Simulation summary

Formula; Case; Method; Remark; ¹⁷O quadrupolar coupling constant C_Q [MHz]
a-InGaZnO4 model prepared by cooling at 3 K/ps; "O atom (bonded to 3 In and 1 Zn; 3.05 Å from the defect) at an O vacancy holding one H (charge -1; as H on metal; the missing O was bonded to 2 In and 1 Zn; nearest metals In at 1.8 Å, In at 1.8 Å, Zn at 2.0 Å, Ga at 3.0 Å and Ga at 3.4 Å)"; HSE06 on r2SCAN geometries; "such values missed their lab check; a learned potential made the glass; metals trap two of the electrons, and in HSE06 such forms are almost never as stable as charge +1"; -2.15